First-principles data

orthorhombic ordered Hf₀.₅Zr₀.₅V₃Ge₂ in Amm2, #38, with the lattice vectors of HfZrTi₆Ge₄ by HISS => calculated E_gap 0.00 eV
monoclinic ordered CdSiSb₁.₅P₀.₅ in C2, #5 by PBEsol => calculated E_gap 0.41 eV
trigonal ordered Ba₀.₅Sr₀.₅In₂O₄ in P3̄1m, #162 by DD-r²SCANH => calculated E_gap 3.63 eV
orthorhombic Ca₂MgCu₂ in Immm, #71 by PBEsol => calculated E_gap 0.00 eV
tetragonal Ni₆CuAgAl₄ in I4/mmm, #139 by HSE06 => calculated E_gap 0.00 eV
orthorhombic OF₂ in Pnma, #62, P = 6 GPa by r2SCAN => calculated E_gap 2.85 eV
orthorhombic Mo₃Pd₅ in Pmm2, #25 by AM05 => calculated E_gap 0.00 eV
tetragonal ZnSnO₃ in P4/mbm, #127 by HSE06 => calculated E_gap 2.00 eV; vs experiment: ZnSnO3 (phase not stated): band gap = 3.5 eV (1e+20 carriers per cm³)